Relaxed structures from a DFT study of a Ga vacancy near the interface of pseudomorphic Al0.5Ga0.5N on GaN(0001)

They can include metastable forms and reference structures, such as a clean host or a free molecule. Learned potentials proposed many of the starting structures, and made any amorphous part.

A periodic cell (Al40Ga119N160, charge -1), relaxed in r2SCAN:
319
Lattice="12.7344 0 0 0 11.0283 0 0 0 25.6158" pbc="T T T"
N -0.001 1.838 0.723
N 3.179 1.838 0.675
N 6.366 1.84 0.722
N 9.546 1.836 0.678
N 1.587 4.595 0.674
N 4.774 4.597 0.717
N 7.954 4.595 0.676
N 11.14 4.596 0.722
N 3.184 7.355 0.721
N 6.364 7.353 0.675
N 9.55 7.356 0.724
N 12.73 7.353 0.678
N 1.591 10.113 0.722
N 4.773 10.111 0.676
N 7.959 10.111 0.724
N 11.138 10.109 0.679
Ga 1.596 0.923 1.349
Ga 4.767 0.918 1.335
Ga 7.96 0.923 1.348
Ga 11.134 0.916 1.337
Ga 0.002 3.679 1.343
Ga 3.177 3.673 1.331
Ga 6.368 3.681 1.346
Ga 9.54 3.672 1.333
Ga 1.585 6.431 1.332
Ga 4.78 6.436 1.343
Ga 7.95 6.431 1.333
Ga 11.144 6.437 1.344
Ga 3.187 9.198 1.343
Ga 6.359 9.188 1.335
Ga 12.727 9.19 1.335
Ga 9.554 9.195 1.351
N 1.591 0.919 3.301
N 4.768 0.921 3.29
N 7.955 0.918 3.298
N 11.135 0.914 3.294
N 3.178 3.674 3.284
N 6.361 3.678 3.296
N 9.539 3.671 3.288
N 12.729 3.674 3.292
N 1.588 6.433 3.288
N 4.779 6.432 3.291
N 7.953 6.431 3.288
N 11.138 6.432 3.295
N 3.182 9.199 3.292
N 6.362 9.19 3.29
N 9.551 9.192 3.303
N 12.729 9.191 3.291
Ga 3.18 1.842 3.94
Ga 6.361 1.839 3.931
Ga 9.545 1.835 3.936
Ga 12.728 1.835 3.929
Ga 1.589 4.59 3.923
Ga 4.766 4.594 3.934
Ga 7.951 4.595 3.934
Ga 11.133 4.59 3.921
Ga 3.189 7.358 3.914
Ga 6.366 7.353 3.935
Ga 9.543 7.351 3.929
Ga 12.729 7.353 3.924
Ga 1.588 10.108 3.935
Ga 4.774 10.113 3.935
Ga 7.953 10.108 3.934
Ga 11.142 10.108 3.942
N 3.175 1.844 5.891
N 6.362 1.839 5.878
N 9.544 1.829 5.888
N 12.725 1.833 5.88
N 1.581 4.59 5.87
N 4.759 4.594 5.885
N 7.946 4.594 5.882
N 11.124 4.584 5.871
N 12.724 7.348 5.875
N 3.198 7.367 5.857
N 6.368 7.354 5.884
N 9.542 7.35 5.882
N 1.584 10.103 5.893
N 4.775 10.114 5.884
N 7.956 10.106 5.888
N 11.145 10.102 5.902
Ga 1.585 0.92 6.529
Ga 4.771 0.926 6.531
Ga 7.945 0.917 6.529
Ga 11.138 0.918 6.53
Ga 6.35 3.675 6.532
Ga 9.53 3.669 6.521
Ga 12.719 3.673 6.509
Ga 1.611 6.44 6.46
Ga 4.775 6.433 6.526
Ga 7.952 6.428 6.53
Ga 11.129 6.418 6.503
Ga 0.001 9.175 6.536
Ga 3.188 9.195 6.527
Ga 6.362 9.19 6.531
Ga 9.544 9.185 6.528
Ga 3.169 3.681 6.551
N 1.642 6.462 8.38
N 1.571 0.913 8.47
N 4.77 0.933 8.464
N 7.946 0.91 8.481
N 11.14 0.908 8.49
N 3.137 3.7 8.507
N 6.341 3.673 8.468
N 9.516 3.656 8.467
N 12.706 3.677 8.459
N 4.781 6.447 8.463
N 7.96 6.427 8.483
N 11.128 6.402 8.453
N 0.003 9.141 8.521
N 3.191 9.208 8.484
N 6.367 9.194 8.48
N 9.553 9.182 8.488
Ga 0.031 7.261 9.039
Ga 0.003 1.846 9.111
Ga 6.349 1.847 9.127
Ga 9.533 1.825 9.113
Ga 7.922 4.583 9.13
Ga 11.098 4.563 9.116
Ga 1.553 4.657 9.058
Ga 9.556 7.337 9.11
Ga 3.207 7.364 9.1
Ga 6.367 7.352 9.126
Ga 1.598 10.114 9.117
Ga 4.784 10.139 9.131
Ga 7.954 10.105 9.123
Ga 11.149 10.095 9.105
Ga 3.174 1.853 9.171
Ga 4.748 4.604 9.19
N 0.972 5.159 10.887
N 0.151 6.619 10.904
N 3.183 1.719 11.024
N 4.841 4.686 11.046
N 6.368 1.842 11.079
N 9.531 1.801 11.068
N 0.004 1.881 11.078
N 11 4.499 11.07
N 7.939 4.584 11.077
N 9.609 7.342 11.074
N 3.272 7.408 11.066
N 6.435 7.392 11.074
N 1.599 10.088 11.08
N 4.824 10.122 11.081
N 7.986 10.104 11.081
N 11.16 10.103 11.074
Ga 7.933 0.912 11.711
Ga 1.645 1.013 11.716
Ga 4.739 0.974 11.713
Ga 11.134 0.963 11.718
Ga 9.457 3.625 11.73
Ga 6.274 3.699 11.699
Ga 12.643 3.721 11.714
Ga 11.117 6.304 11.701
Ga 4.854 6.414 11.702
Ga 7.973 6.414 11.706
Ga 3.241 9.236 11.714
Ga 6.388 9.199 11.723
Ga 9.557 9.175 11.716
Ga 0.026 9.449 11.822
Ga 1.869 6.474 11.882
N 11.191 6.446 13.647
N 1.617 0.938 13.671
N 4.748 0.908 13.695
N 7.991 0.938 13.668
N 11.116 0.905 13.684
N 0.029 3.715 13.655
N 6.397 3.701 13.665
N 9.509 3.65 13.7
N 7.947 6.417 13.683
N 4.83 6.475 13.67
N 3.231 9.222 13.672
N 6.351 9.18 13.696
N 9.592 9.209 13.666
N 12.708 9.173 13.697
N 1.604 6.442 13.754
N 3.134 3.674 13.909
Ga 4.732 4.583 14.237
Al 9.543 1.838 14.274
Ga 0.015 1.855 14.278
Al 3.191 1.891 14.253
Ga 6.357 1.856 14.273
Al 1.624 4.578 14.296
Al 7.942 4.593 14.266
Ga 11.135 4.587 14.287
Al 0.01 7.341 14.271
Ga 9.562 7.348 14.275
Ga 3.246 7.376 14.329
Al 6.383 7.356 14.268
Ga 1.635 10.134 14.303
Al 4.795 10.134 14.27
Ga 7.962 10.117 14.283
Al 11.127 10.122 14.285
N 3.151 1.787 16.187
N 9.521 1.819 16.17
N 0.029 1.865 16.242
N 6.401 1.86 16.244
N 1.518 4.604 16.206
N 7.93 4.582 16.167
N 11.163 4.616 16.244
N 6.349 7.342 16.17
N 12.698 7.344 16.162
N 9.589 7.374 16.237
N 4.752 10.09 16.171
N 7.998 10.131 16.245
N 11.114 10.097 16.17
N 4.828 4.634 16.258
N 3.226 7.381 16.273
N 1.622 10.124 16.252
Ga 3.179 3.677 16.726
Al 1.601 0.928 16.809
Ga 4.769 0.92 16.806
Al 7.96 0.927 16.803
Ga 11.138 0.925 16.811
Al 6.366 3.688 16.798
Ga 9.536 3.675 16.807
Al 12.731 3.688 16.818
Ga 1.585 6.438 16.819
Al 4.797 6.432 16.811
Ga 7.956 6.43 16.805
Al 11.149 6.439 16.805
Al 3.2 9.203 16.818
Ga 6.366 9.189 16.808
Al 9.557 9.195 16.805
Ga 12.729 9.188 16.814
N 1.62 0.941 18.706
N 7.997 0.942 18.7
N 0.026 3.697 18.711
N 3.15 3.662 18.743
N 6.408 3.698 18.701
N 4.816 6.464 18.71
N 11.181 6.457 18.7
N 3.221 9.221 18.71
N 9.589 9.212 18.699
N 4.749 0.903 18.775
N 11.11 0.902 18.771
N 9.518 3.66 18.77
N 1.561 6.427 18.779
N 7.932 6.419 18.77
N 6.34 9.176 18.772
N 12.702 9.175 18.772
Ga 0.006 1.845 19.34
Al 3.181 1.848 19.317
Ga 6.376 1.847 19.332
Al 9.546 1.839 19.335
Al 1.595 4.593 19.318
Ga 4.776 4.597 19.314
Al 7.953 4.595 19.334
Ga 11.147 4.602 19.339
Ga 3.196 7.363 19.337
Al 6.367 7.354 19.337
Ga 9.56 7.359 19.336
Al 12.732 7.353 19.34
Ga 1.6 10.12 19.34
Al 4.776 10.114 19.338
Ga 7.968 10.118 19.335
Al 11.139 10.11 19.337
N 3.147 1.821 21.219
N 9.515 1.82 21.228
N 1.556 4.578 21.22
N 7.925 4.578 21.228
N 6.335 7.336 21.23
N 12.697 7.336 21.232
N 4.742 10.091 21.231
N 11.107 10.092 21.229
N 0.03 1.859 21.302
N 6.4 1.859 21.298
N 4.806 4.616 21.29
N 11.172 4.618 21.301
N 3.216 7.375 21.301
N 9.583 7.374 21.299
N 1.623 10.13 21.302
N 7.992 10.131 21.298
Al 1.598 0.926 21.862
Ga 4.765 0.92 21.858
Al 7.963 0.925 21.865
Ga 11.133 0.917 21.866
Al 0.006 3.683 21.862
Ga 3.175 3.674 21.854
Al 6.369 3.682 21.859
Ga 9.54 3.674 21.864
Ga 1.584 6.429 21.86
Al 4.781 6.436 21.859
Ga 7.951 6.431 21.864
Al 11.146 6.439 21.868
Al 3.189 9.196 21.866
Ga 6.36 9.189 21.864
Al 9.555 9.196 21.866
Ga 12.726 9.189 21.866
N 1.627 0.943 23.757
N 4.74 0.903 23.819
N 7.994 0.942 23.76
N 11.107 0.901 23.824
N 0.035 3.699 23.758
N 3.148 3.658 23.817
N 6.402 3.699 23.756
N 9.515 3.657 23.823
N 1.556 6.415 23.821
N 7.925 6.415 23.823
N 4.811 6.456 23.756
N 11.177 6.457 23.762
N 3.219 9.214 23.76
N 6.333 9.173 23.823
N 9.586 9.213 23.76
N 12.699 9.173 23.824
Ga 0.005 1.843 24.387
Al 3.18 1.839 24.393
Ga 6.37 1.844 24.386
Al 9.546 1.838 24.398
Al 1.589 4.595 24.393
Ga 4.779 4.599 24.383
Al 7.954 4.595 24.395
Ga 11.146 4.599 24.387
Ga 3.188 7.357 24.386
Al 6.363 7.353 24.394
Ga 9.554 7.358 24.39
Al 12.731 7.353 24.396
Ga 1.596 10.116 24.388
Al 4.772 10.112 24.395
Ga 7.963 10.114 24.39
Al 11.138 10.11 24.398

A periodic cell (Al40Ga119N160, charge -1), relaxed in r2SCAN:
319
Lattice="12.7344 0 0 0 11.0283 0 0 0 25.6158" pbc="T T T"
N 0.001 1.84 0.724
N 3.182 1.838 0.677
N 6.369 1.839 0.723
N 9.549 1.838 0.679
N 1.59 4.595 0.677
N 4.777 4.597 0.722
N 7.957 4.595 0.679
N 11.144 4.597 0.724
N 3.185 7.354 0.723
N 6.365 7.352 0.678
N 9.553 7.354 0.726
N 12.732 7.352 0.679
N 1.593 10.111 0.724
N 4.774 10.109 0.678
N 7.961 10.11 0.725
N 11.14 10.108 0.68
Ga 1.597 0.923 1.348
Ga 4.77 0.916 1.335
Ga 7.965 0.922 1.349
Ga 11.137 0.916 1.337
Ga 0.005 3.68 1.348
Ga 3.178 3.674 1.335
Ga 6.372 3.68 1.348
Ga 9.545 3.673 1.337
Ga 1.586 6.431 1.336
Ga 4.78 6.437 1.348
Ga 7.954 6.431 1.338
Ga 3.189 9.194 1.348
Ga 6.362 9.188 1.337
Ga 12.729 9.188 1.338
Ga 11.148 6.437 1.351
Ga 9.556 9.194 1.352
N 1.594 0.92 3.3
N 4.774 0.918 3.291
N 7.963 0.919 3.3
N 11.141 0.917 3.294
N 0.002 3.678 3.3
N 3.182 3.676 3.29
N 6.37 3.678 3.299
N 9.55 3.675 3.294
N 1.59 6.433 3.292
N 4.778 6.435 3.3
N 7.958 6.433 3.294
N 11.145 6.435 3.303
N 3.186 9.192 3.299
N 6.366 9.189 3.294
N 9.553 9.191 3.304
N 12.733 9.189 3.295
Ga -0.001 1.838 3.933
Ga 3.185 1.84 3.936
Ga 6.368 1.837 3.93
Ga 9.553 1.838 3.939
Ga 1.593 4.596 3.936
Ga 4.775 4.595 3.932
Ga 7.961 4.596 3.938
Ga 11.143 4.595 3.936
Ga 0.002 7.353 3.94
Ga 3.183 7.353 3.933
Ga 6.369 7.353 3.938
Ga 9.551 7.351 3.938
Ga 1.592 10.109 3.935
Ga 4.777 10.11 3.937
Ga 7.959 10.108 3.936
Ga 11.145 10.11 3.941
N -0.001 1.838 5.883
N 3.185 1.839 5.885
N 6.371 1.836 5.88
N 9.553 1.838 5.892
N 1.593 4.596 5.886
N 4.776 4.595 5.883
N 7.962 4.596 5.889
N 11.143 4.595 5.889
N 0.001 7.353 5.892
N 3.184 7.355 5.884
N 6.37 7.353 5.889
N 9.552 7.35 5.893
N 1.593 10.109 5.887
N 4.777 10.108 5.888
N 7.96 10.108 5.891
N 11.145 10.108 5.894
Ga 1.592 0.92 6.527
Ga 4.778 0.92 6.526
Ga 7.959 0.919 6.531
Ga 11.146 0.92 6.532
Ga 0.003 3.675 6.53
Ga 3.185 3.677 6.53
Ga 6.368 3.673 6.524
Ga 9.553 3.676 6.532
Ga 1.596 6.433 6.531
Ga 4.774 6.434 6.527
Ga 7.959 6.432 6.534
Ga 11.145 6.431 6.535
Ga 0.004 9.19 6.534
Ga 3.184 9.191 6.534
Ga 6.367 9.19 6.533
Ga 9.552 9.189 6.533
N 1.587 0.921 8.472
N 4.784 0.92 8.466
N 7.963 0.915 8.484
N 11.143 0.917 8.484
N 0.001 3.672 8.476
N 3.186 3.676 8.476
N 6.373 3.668 8.467
N 9.553 3.675 8.483
N 1.598 6.436 8.475
N 4.773 6.439 8.471
N 7.958 6.43 8.486
N 11.147 6.431 8.49
N 0.004 9.19 8.486
N 3.185 9.196 8.488
N 6.368 9.189 8.484
N 9.552 9.186 8.488
Ga 0.003 1.839 9.125
Ga 3.189 1.846 9.138
Ga 6.365 1.838 9.121
Ga 9.553 1.837 9.122
Ga 1.606 4.589 9.148
Ga 4.772 4.59 9.137
Ga 7.954 4.589 9.124
Ga 11.15 4.589 9.13
Ga 0.013 7.348 9.129
Ga 6.362 7.348 9.127
Ga 9.551 7.346 9.126
Ga 3.185 7.353 9.126
Ga 1.594 10.12 9.131
Ga 4.778 10.12 9.128
Ga 7.958 10.106 9.125
Ga 11.146 10.107 9.123
N 3.192 1.67 11.01
N 1.433 4.689 11.029
N 4.937 4.679 11.01
N 6.376 1.83 11.078
N 9.553 1.834 11.076
N 12.724 1.834 11.082
N 7.976 4.59 11.076
N 11.122 4.588 11.085
N 9.549 7.348 11.084
N 0 7.366 11.08
N 3.184 7.363 11.081
N 6.381 7.368 11.079
N 1.58 10.104 11.086
N 4.794 10.104 11.079
N 7.963 10.108 11.081
N 11.139 10.111 11.077
Ga 4.769 0.94 11.723
Ga 7.96 0.918 11.711
Ga 11.142 0.918 11.723
Ga 1.605 0.951 11.715
Ga 0.018 3.671 11.723
Ga 6.347 3.665 11.715
Ga 9.548 3.665 11.727
Ga 1.608 6.426 11.733
Ga 4.766 6.418 11.712
Ga 7.952 6.424 11.716
Ga 11.151 6.429 11.707
Ga 3.189 9.203 11.707
Ga 6.371 9.191 11.724
Ga 9.552 9.188 11.71
Ga 12.73 9.197 11.726
N 1.616 0.936 13.669
N 4.747 0.898 13.691
N 7.99 0.937 13.666
N 11.108 0.902 13.691
N 0.019 3.695 13.673
N 6.401 3.692 13.666
N 9.516 3.656 13.693
N 1.555 6.428 13.696
N 7.927 6.413 13.687
N 4.807 6.46 13.664
N 11.172 6.452 13.664
N 3.214 9.212 13.665
N 6.339 9.173 13.692
N 9.581 9.208 13.665
N 12.697 9.176 13.692
N 3.141 3.664 13.906
Ga 4.75 4.585 14.247
Ga 0.004 1.843 14.281
Ga 6.361 1.842 14.278
Al 9.548 1.838 14.269
Al 3.182 1.856 14.255
Al 1.599 4.594 14.259
Al 7.952 4.593 14.266
Ga 11.141 4.595 14.28
Ga 3.184 7.352 14.277
Al 6.363 7.35 14.264
Ga 9.549 7.351 14.276
Al 12.733 7.355 14.268
Ga 1.593 10.115 14.276
Al 4.775 10.113 14.265
Ga 7.958 10.112 14.279
Al 11.14 10.112 14.269
N 3.148 1.793 16.18
N 9.514 1.819 16.167
N 0.025 1.856 16.246
N 6.396 1.855 16.243
N 1.528 4.593 16.184
N 4.818 4.623 16.249
N 7.925 4.577 16.165
N 11.161 4.614 16.244
N 6.335 7.336 16.164
N 12.692 7.339 16.167
N 3.21 7.372 16.242
N 9.577 7.371 16.24
N 1.616 10.123 16.241
N 4.743 10.086 16.165
N 7.987 10.128 16.242
N 11.104 10.093 16.167
Ga 3.17 3.674 16.749
Al 1.593 0.918 16.802
Ga 4.764 0.912 16.804
Al 7.959 0.923 16.801
Ga 11.132 0.917 16.806
Al 6.366 3.682 16.798
Ga 9.537 3.673 16.805
Al 12.73 3.682 16.804
Ga 1.577 6.433 16.805
Al 4.779 6.435 16.797
Ga 7.947 6.428 16.803
Al 11.142 6.437 16.801
Al 3.185 9.193 16.799
Ga 6.357 9.185 16.803
Al 9.552 9.193 16.801
Ga 12.722 9.187 16.804
N 1.62 0.938 18.701
N 7.992 0.939 18.699
N 0.026 3.695 18.703
N 3.147 3.658 18.748
N 6.402 3.696 18.698
N 4.808 6.458 18.698
N 11.174 6.455 18.699
N 3.216 9.213 18.698
N 9.583 9.211 18.698
N 4.744 0.899 18.77
N 11.106 0.9 18.77
N 9.515 3.658 18.769
N 1.556 6.42 18.771
N 7.924 6.415 18.767
N 6.334 9.172 18.768
N 12.698 9.173 18.769
Ga 0.004 1.843 19.333
Al 3.176 1.842 19.32
Ga 6.372 1.843 19.331
Al 9.543 1.836 19.333
Al 1.589 4.591 19.32
Ga 4.773 4.597 19.317
Al 7.95 4.593 19.332
Ga 11.146 4.6 19.334
Al 6.36 7.35 19.331
Ga 3.189 7.358 19.331
Ga 9.555 7.357 19.333
Al 12.727 7.351 19.333
Ga 1.596 10.114 19.333
Al 4.769 10.108 19.332
Ga 7.963 10.114 19.332
Al 11.135 10.107 19.333
N 3.146 1.819 21.22
N 9.513 1.818 21.228
N 1.554 4.575 21.22
N 7.922 4.576 21.227
N 6.33 7.332 21.226
N 12.695 7.333 21.228
N 4.738 10.088 21.227
N 11.104 10.089 21.227
N 0.028 1.857 21.298
N 6.397 1.857 21.297
N 4.804 4.614 21.29
N 11.171 4.615 21.298
N 3.213 7.372 21.297
N 9.58 7.371 21.297
N 1.621 10.127 21.298
N 7.989 10.128 21.297
Al 1.595 0.923 21.861
Ga 4.763 0.916 21.858
Al 7.961 0.922 21.864
Ga 11.132 0.915 21.863
Al 0.003 3.68 21.861
Ga 3.173 3.672 21.856
Al 6.368 3.68 21.86
Ga 9.54 3.672 21.863
Ga 1.581 6.427 21.858
Al 4.777 6.435 21.86
Ga 7.948 6.429 21.863
Al 11.144 6.437 21.865
Al 3.186 9.193 21.863
Ga 6.356 9.186 21.862
Al 9.553 9.194 21.865
Ga 12.724 9.186 21.863
N 1.627 0.941 23.757
N 4.74 0.9 23.82
N 7.994 0.94 23.76
N 11.107 0.899 23.823
N 0.035 3.698 23.758
N 3.148 3.657 23.819
N 6.402 3.698 23.757
N 9.515 3.657 23.823
N 1.556 6.414 23.82
N 7.924 6.414 23.823
N 4.811 6.455 23.757
N 11.177 6.455 23.76
N 3.219 9.212 23.759
N 6.332 9.171 23.823
N 9.586 9.212 23.76
N 12.698 9.171 23.823
Ga 0.004 1.842 24.388
Al 3.18 1.838 24.395
Ga 6.371 1.842 24.387
Al 9.547 1.837 24.398
Al 1.588 4.594 24.395
Ga 4.779 4.598 24.386
Al 7.955 4.594 24.397
Ga 11.147 4.599 24.389
Ga 3.188 7.355 24.387
Al 6.363 7.351 24.396
Ga 9.555 7.356 24.39
Al 12.731 7.351 24.397
Ga 1.596 10.113 24.388
Al 4.772 10.109 24.396
Ga 7.963 10.113 24.39
Al 11.139 10.108 24.398

A periodic cell (Al40Ga119N160, charge +1), relaxed in r2SCAN:
319
Lattice="12.7344 0 0 0 11.0283 0 0 0 25.6158" pbc="T T T"
N 3.178 1.841 0.682
N 6.366 1.843 0.728
N 9.544 1.841 0.683
N 12.731 1.842 0.723
N 1.584 4.6 0.68
N 4.773 4.601 0.728
N 7.952 4.6 0.682
N 11.136 4.602 0.724
N 3.182 7.36 0.725
N 6.362 7.356 0.683
N 9.546 7.357 0.729
N 12.725 7.358 0.679
N 1.589 10.114 0.727
N 4.77 10.112 0.684
N 7.956 10.114 0.731
N 11.135 10.112 0.683
Ga 1.59 0.926 1.339
Ga 4.767 0.92 1.328
Ga 7.961 0.925 1.344
Ga 11.132 0.92 1.331
Ga 3.172 3.678 1.326
Ga 6.369 3.683 1.34
Ga 9.539 3.678 1.33
Ga 12.729 3.682 1.334
Ga 1.58 6.44 1.323
Ga 4.776 6.443 1.341
Ga 7.948 6.435 1.334
Ga 11.142 6.441 1.342
Ga 3.184 9.199 1.344
Ga 6.358 9.191 1.334
Ga 9.552 9.197 1.346
Ga 12.724 9.193 1.331
N 1.585 0.924 3.297
N 4.771 0.922 3.292
N 7.957 0.923 3.304
N 11.134 0.923 3.293
N 3.172 3.683 3.292
N 6.364 3.681 3.3
N 9.538 3.681 3.292
N 12.719 3.68 3.288
N 1.581 6.45 3.283
N 4.771 6.445 3.3
N 7.948 6.438 3.299
N 11.136 6.441 3.299
N 3.179 9.2 3.305
N 6.359 9.193 3.3
N 9.547 9.195 3.304
N 12.726 9.199 3.294
Ga 3.178 1.839 3.907
Ga 6.364 1.841 3.915
Ga 9.548 1.846 3.925
Ga 12.726 1.844 3.916
Ga 1.568 4.612 3.893
Ga 4.771 4.604 3.904
Ga 7.953 4.601 3.926
Ga 11.129 4.602 3.919
Ga 3.175 7.359 3.918
Ga 6.361 7.359 3.931
Ga 9.543 7.356 3.925
Ga 12.723 7.362 3.922
Ga 1.582 10.115 3.923
Ga 4.771 10.115 3.926
Ga 7.954 10.111 3.924
Ga 11.136 10.116 3.927
N 1.549 4.624 5.839
N 3.178 1.84 5.872
N 6.368 1.839 5.884
N 9.549 1.847 5.886
N 12.73 1.844 5.882
N 4.771 4.605 5.872
N 7.947 4.601 5.892
N 11.122 4.604 5.878
N 3.177 7.362 5.887
N 6.356 7.359 5.902
N 9.539 7.355 5.889
N 12.718 7.367 5.881
N 1.584 10.119 5.894
N 4.77 10.118 5.894
N 7.953 10.108 5.888
N 11.134 10.117 5.889
Ga 3.136 3.706 6.409
Ga 1.583 0.93 6.498
Ga 4.776 0.929 6.497
Ga 7.965 0.917 6.504
Ga 11.138 0.925 6.512
Ga 6.359 3.675 6.496
Ga 9.541 3.683 6.518
Ga 12.714 3.689 6.502
Ga 1.573 6.448 6.502
Ga 4.762 6.439 6.503
Ga 7.952 6.438 6.518
Ga 11.133 6.438 6.517
Ga 3.176 9.199 6.513
Ga 6.362 9.199 6.519
Ga 9.548 9.19 6.516
Ga 12.723 9.197 6.516
N 3.089 3.733 8.329
N 12.7 3.681 8.45
N 1.577 6.467 8.448
N 1.606 0.948 8.504
N 4.776 0.946 8.483
N 7.978 0.904 8.465
N 11.146 0.922 8.474
N 6.34 3.664 8.483
N 9.524 3.683 8.481
N 4.755 6.416 8.512
N 7.942 6.436 8.485
N 11.135 6.437 8.479
N 3.182 9.205 8.485
N 6.352 9.197 8.49
N 9.553 9.184 8.48
N 12.733 9.209 8.48
Ga 3.18 1.946 8.944
Ga 4.68 4.548 8.947
Ga 6.41 1.814 9.104
Ga 9.559 1.844 9.1
Ga 12.723 1.865 9.091
Ga 1.538 4.631 9.132
Ga 7.934 4.598 9.107
Ga 11.127 4.598 9.12
Ga 9.546 7.346 9.114
Ga 3.152 7.36 9.095
Ga 6.356 7.352 9.096
Ga 12.728 7.361 9.113
Ga 1.586 10.125 9.091
Ga 4.765 10.132 9.105
Ga 7.967 10.098 9.104
Ga 11.139 10.116 9.11
N 3.971 2.504 10.791
N 4.591 3.577 10.792
N 1.508 4.656 10.998
N 6.527 1.738 11.071
N 9.581 1.847 11.059
N 12.727 1.863 11.057
N 7.892 4.588 11.069
N 11.105 4.585 11.075
N 9.536 7.327 11.075
N 3.153 7.39 11.063
N 6.356 7.357 11.064
N 12.727 7.375 11.067
N 1.588 10.137 11.064
N 7.987 10.07 11.067
N 11.143 10.121 11.073
N 4.761 10.166 11.074
Ga 8.066 0.859 11.729
Ga 11.122 0.927 11.723
Ga 0.053 3.732 11.7
Ga 9.541 3.679 11.721
Ga 1.575 6.37 11.714
Ga 7.952 6.418 11.733
Ga 11.149 6.418 11.698
Ga 3.167 9.248 11.726
Ga 6.388 9.233 11.723
Ga 9.571 9.156 11.712
Ga 12.701 9.161 11.726
Ga 1.308 0.804 11.831
Ga 4.935 0.937 11.778
Ga 6.442 3.529 11.761
Ga 4.74 6.773 11.828
N 1.634 0.934 13.666
N 4.762 0.898 13.689
N 8.014 0.922 13.674
N 11.126 0.904 13.683
N 0.031 3.699 13.656
N 6.405 3.681 13.664
N 9.514 3.656 13.682
N 1.559 6.418 13.681
N 7.929 6.412 13.686
N 4.812 6.453 13.666
N 11.176 6.45 13.652
N 3.222 9.206 13.663
N 6.341 9.168 13.678
N 9.593 9.202 13.66
N 12.712 9.178 13.684
N 3.16 3.646 13.827
Al 1.637 4.57 14.247
Ga 6.393 1.829 14.317
Al 9.563 1.841 14.284
Al 3.202 1.889 14.276
Ga 12.728 1.878 14.309
Ga 4.728 4.545 14.269
Al 7.963 4.594 14.281
Ga 11.153 4.596 14.279
Al 0.004 7.342 14.269
Ga 3.15 7.341 14.31
Ga 9.565 7.346 14.288
Al 6.39 7.35 14.295
Ga 1.6 10.09 14.316
Al 4.781 10.103 14.287
Ga 7.978 10.1 14.299
Al 11.149 10.111 14.278
N 3.155 1.782 16.18
N 9.525 1.818 16.17
N 0.037 1.854 16.246
N 1.54 4.588 16.172
N 4.83 4.624 16.245
N 7.93 4.573 16.166
N 11.169 4.611 16.236
N 6.339 7.335 16.169
N 12.699 7.336 16.161
N 3.216 7.368 16.245
N 9.582 7.367 16.238
N 1.623 10.12 16.248
N 4.75 10.083 16.167
N 7.993 10.122 16.245
N 11.112 10.091 16.165
N 6.404 1.851 16.251
Al 1.603 0.918 16.823
Ga 4.767 0.908 16.828
Al 7.972 0.919 16.819
Ga 11.14 0.913 16.823
Al 0.008 3.688 16.813
Ga 3.174 3.671 16.761
Al 6.373 3.684 16.817
Ga 9.547 3.673 16.819
Ga 1.577 6.42 16.818
Al 4.785 6.428 16.817
Ga 7.956 6.424 16.821
Al 11.15 6.433 16.808
Al 3.195 9.189 16.821
Ga 6.364 9.184 16.826
Al 9.56 9.189 16.814
Ga 12.723 9.179 16.821
N 1.624 0.936 18.708
N 7.998 0.937 18.704
N 0.032 3.695 18.703
N 3.153 3.656 18.748
N 6.406 3.694 18.705
N 4.811 6.457 18.705
N 11.178 6.453 18.699
N 3.221 9.212 18.705
N 9.588 9.209 18.702
N 4.749 0.897 18.778
N 11.112 0.899 18.773
N 9.519 3.657 18.772
N 1.56 6.418 18.773
N 7.928 6.414 18.771
N 6.338 9.171 18.775
N 12.702 9.171 18.772
Ga 0.008 1.844 19.347
Al 3.181 1.841 19.334
Ga 6.378 1.842 19.348
Al 9.548 1.836 19.345
Al 1.593 4.589 19.33
Ga 4.777 4.595 19.333
Al 7.955 4.591 19.345
Ga 11.151 4.599 19.345
Al 6.363 7.348 19.346
Al 12.73 7.348 19.344
Ga 3.191 7.356 19.346
Ga 9.56 7.355 19.345
Ga 1.6 10.113 19.348
Al 4.773 10.106 19.349
Ga 7.97 10.113 19.348
Al 11.139 10.106 19.345
N 3.148 1.819 21.227
N 9.515 1.819 21.233
N 1.557 4.575 21.225
N 7.923 4.576 21.233
N 6.332 7.333 21.234
N 12.697 7.333 21.232
N 4.74 10.089 21.236
N 11.106 10.09 21.233
N 0.03 1.857 21.303
N 6.399 1.857 21.304
N 4.805 4.614 21.297
N 11.172 4.615 21.302
N 3.214 7.372 21.303
N 9.581 7.372 21.302
N 1.622 10.128 21.304
N 7.99 10.128 21.304
Al 1.597 0.924 21.869
Ga 4.765 0.916 21.869
Al 7.963 0.923 21.873
Ga 11.133 0.915 21.871
Al 0.005 3.681 21.868
Ga 3.174 3.673 21.866
Al 6.369 3.681 21.869
Ga 9.541 3.672 21.87
Ga 1.582 6.427 21.866
Al 4.779 6.435 21.869
Ga 7.949 6.429 21.871
Al 11.145 6.437 21.871
Al 3.187 9.194 21.873
Ga 6.358 9.186 21.873
Al 9.555 9.194 21.873
Ga 12.724 9.186 21.871
N 1.626 0.943 23.763
N 4.739 0.902 23.828
N 7.993 0.942 23.766
N 11.105 0.902 23.828
N 0.033 3.701 23.762
N 3.147 3.659 23.826
N 6.4 3.7 23.764
N 9.513 3.659 23.827
N 1.554 6.417 23.826
N 7.922 6.417 23.828
N 4.809 6.457 23.764
N 11.175 6.458 23.764
N 3.217 9.214 23.765
N 6.331 9.173 23.83
N 9.584 9.214 23.766
N 12.697 9.174 23.827
Ga 0.002 1.844 24.386
Al 3.178 1.84 24.397
Ga 6.37 1.844 24.389
Al 9.545 1.839 24.399
Al 1.586 4.597 24.396
Ga 4.777 4.601 24.389
Al 7.953 4.597 24.398
Ga 11.144 4.601 24.387
Ga 3.186 7.358 24.388
Al 6.362 7.353 24.399
Ga 9.552 7.358 24.392
Al 12.728 7.354 24.396
Ga 1.594 10.115 24.389
Al 4.77 10.111 24.399
Ga 7.961 10.115 24.393
Al 11.137 10.111 24.4
